DFT results

Within r2SCAN on PBEsol geometries, antisite mixing between the sublattices of cubic LuAl2 (Fd-3m) (long-range order parameter 0.01, where 1 is ordered and 0 random) (remark: the lattice partly rebuilt itself on relaxing; a cell changed shape, which a film might not allow) is found to have a N(E_F) of 0.52 states/(eV atom) and an excess energy per atom over the defect-free crystal of 0.294 eV atom⁻¹. Randomly placed Os atoms on Al sites in Os2Al3 (I4/mmm) (6.0 per 100 lattice sites, or 10% of the Al sites, begun with parallel moments) was studied in LDA on PBEsol geometries, where its N(E_F) equals 0.45 states/(eV atom). An isolated 0.8 nm thick (110) slab of cubic AlCo (Pm-3m) (4 atomic layers, with 8.9 F atoms/nm² adsorbed in an ordered layer on the top face) was studied in PBEsol, where its electronic density of states D(E_F) per atom of the conducting material equals 0.757 states/(eV atom). Carbon atoms randomly occupying silicon lattice sites in cubic CoSi2 (Fm-3m) (5.8 per 100 lattice sites, or 9% of the Si sites) was studied in r2SCAN on PBEsol geometries (remark: many defects may have changed form on relaxing; not fully relaxed), where its N(E_F) equals 0.26 states/(eV atom). Hydrogen atoms randomly occupying nitrogen lattice sites in cubic TiN (Fm-3m) (12.0 per 100 lattice sites, or 24% of the N sites) was studied in r2SCAN on PBEsol geometries, where its N(E_F) equals 0.40 states/(eV atom). Within r2SCAN on PBEsol geometries, phosphorus atoms randomly occupying ruthenium lattice sites in hexagonal Ru (P6_3/mmc) (3.1 per 100 lattice sites) is found to have a N(E_F) of 0.76 states/(eV atom). Within PBEsol on rescaled r2SCAN geometries, a free-standing 0.86 nm diameter [110] nanowire of RhSi (P213) (30 atoms per repeat, as Rh15Si15) (remark: functionals differ widely on its moments) is found to have a N(E_F) of 0.541 states/(eV atom). Antisite mixing between the sublattices of tetragonal AlRe2 (I4/mmm) (long-range order parameter -0.01, where 1 is ordered and 0 random) was studied in r2SCAN on PBEsol geometries (remark: a cell changed shape, which a film might not allow), where its N(E_F) equals 0.51 states/(eV atom) and its excess energy per atom over the defect-free crystal equals 0.251 eV atom⁻¹. A free-standing 1.55 nm thick (111) film of NiSi2 (Fm-3m) (15 atomic layers, both faces Si-terminated and cut 0.78 Å above the next Ni layer) was studied in RPBE on rescaled r2SCAN geometries, where its N(E_F) equals 0.314 states/(eV atom). Within r2SCAN on PBEsol geometries, a random distribution of interstitial oxygen in cubic AlRh (Pm-3m) (2.8 per 100 lattice sites) is found to have a N(E_F) of 0.23 states/(eV atom). A free-standing 0.64 nm thick (110) film of IrAl (Pm-3m) (3 atomic layers, with 7.9 Cl atoms/nm² adsorbed in an ordered layer on the top face) was studied in PBEsol + non-self-consistent spin-orbit coupling on rescaled r2SCAN geometries, where its electronic density of states D(E_F) per atom of the conducting material equals 0.485 states/(eV atom). Within RPBE on rescaled r2SCAN geometries, a free-standing 2.23 nm thick (110) film of Mo (Im-3m) (10 atomic layers) is found to have a N(E_F) of 0.726 states/(eV atom).